Q: What does SOGGA give for the point defect Au_Rh (site 2 of 3) in Sr₂Rh₄InAs₃ (space group C222, No. 21) (1 in every 12 substituted) (remark: doubtful: it includes the strain energy of another functional's geometry)?
A: The substitution energy is 1.18 eV.

Task: estimate the LAK result for the point defect Sr_K in potassium perrhenate (space group C2/c, No. 15) (1 in every 4 substituted) (remark: doubtful: it includes the strain energy of another functional's geometry).
Answer: substitution energy -1.70 eV